Computed values

[HSE] rhombohedral Ga2Al5As7 [R3m]: theoretical band gap = 1.93 eV
[AM05] orthorhombic BaMgS2 [Cmcm] (remark: doubtful: it includes the strain energy of another functional's geometry): formation energy = -1.78 eV/atom
[r²SCAN] rhombohedral ScAlN2 [R3m], at 8 GPa (remark: doubtful): electron effective mass = 1.65 m_e
[BLYP+D3] tetragonal LiBa4CuC2O10 [I-42m], +1.5% [100] uniaxial strain, lateral dimensions fixed: theoretical smallest direct gap = 1.567 eV